polar Pca2_1 Hf0.5Zr0.5O2(001) slab between the Hf faces of two HfN(111) electrodes shorted together, 8-cation-layer ordered-alloy film, NaCl-type HfN coherently strained to it, single domain, atomically abrupt interfaces, cubic fluorite as the polarization reference
functional: r²SCAN+rVV10
remark: the same calculation in HSE06 missed its lab check; the electrode is strained by up to 5.3%; the film became distorted at an interface
electron barrier height for polarization directed toward the interface: 0.41 eV